Computed values

According to DFT (PBEsol), brownmillerite Sr2In2O5 in Ima2 (-1.2% biaxial strain in the (100) plane) (remark: doubtful) has a mean electronic relative permittivity of 4.300 and a long-wavelength refractive index (mean over directions) of 2.074.
According to PET-OMat-S (machine-learned potential), AgCuScY in F-43m has a formation energy of -0.25 eV per atom.
At the HSE06 hybrid DFT level, Al2BaSiSe6 in P1 (remark: without LO-TO splitting) shows a highest zone-center phonon of 449 cm⁻¹.
At the PET-OMAD-S (machine-learned potential) level, WLuBa2O6 in C2/m (remark: without LO-TO splitting) shows a highest zone-center phonon of 752 cm⁻¹.
At the DD-RSH-CAM level, BiZn3Ca3As2H3 in R3 (fixed Ca3Zn3BiSb2H3 cell) shows a calculated smallest direct gap of 1.681 eV.
According to PET-OMAD-S (machine-learned potential), Sr2Ca2Cd2P2BiSb in Cm (on the lattice of Sr2Ca2Mg2P2BiSb) has a lowest optical phonon at the zone centre (negative if imaginary) of 43.64 cm⁻¹.
According to r2SCAN meta-GGA, CsRbNa2SeTe in P4mm has a static dielectric constant of 8.1.
According to HSE06 hybrid DFT, Hf3Sc2N4 in P-3m1 (remark: doubtful: it includes the strain energy of another functional's geometry) has a formation energy of -1.79 eV per atom.